Computed values

At the HSE06@PBE level, the ordered In₀.₅Ga₀.₅P (100) surface (Pmn2₁) (6.0 Å thick layer) shows an ionization potential (IP) of 5.7 eV.